First-principles data

[LAK ΔSCF on r2SCAN geometries] amorphous oxide with a metal composition of In:Ga:Zn = 1:2:1, metal atom (of those within 4 Å) whose 1s level changes most at interstitial H (charge +1) (remark: not checked against measurements; a learned potential made the glass; some sites include a lasting rearrangement of the glass): scatter (1σ) of the core-level Ga 2p binding-energy shift (over 5 sites where that is Ga) = 0.43 eV, scatter (1σ) of the core-level In 3d binding-energy shift (over 5 sites where that is In) = 0.17 eV, scatter (1σ) of the core-level Zn 2p binding-energy shift (over 5 sites where that is Zn) = 0.09 eV
[HSE06 ΔSCF on r2SCAN geometries] amorphous In-Ga-Zn oxide (In:Ga:Zn = 4:2:3), metal with a share of the trapped electrons at interstitial H (charge -1; with two electrons trapped on metals) (remark: not checked against measurements; a learned potential made the glass; some sites include a lasting rearrangement of the glass; most sites are probably less stable than at charge +1): scatter (1σ) of the core-level Ga 2p binding-energy shift (over 4 sites where that is Ga) = 0.19 eV
[LAK ΔSCF on r2SCAN geometries] a-InGaO (In:Ga = 2:1), metal atom (of those within 4 Å) whose 1s level changes most at an O vacancy (charge +2) (remark: not checked against measurements; a learned potential made the glass; some sites aren't minima in HSE06; some sites include a lasting rearrangement of the glass): scatter (1σ) of the core-level Ga 2p binding-energy shift (over 4 sites where that is Ga) = 0.36 eV
[LAK ΔSCF on r2SCAN geometries] amorphous In-Ga oxide (In:Ga = 1:5), metal with a share of the trapped electrons at interstitial H (charge -1; with two electrons trapped on metals) (remark: not checked against measurements; a learned potential made the glass; some sites include a lasting rearrangement of the glass; most sites are probably less stable than at charge +1): scatter (1σ) of the core-level Ga 2p binding-energy shift (over 5 sites where that is Ga) = 0.18 eV, scatter (1σ) of the core-level In 3d binding-energy shift (over 8 sites where that is In) = 0.18 eV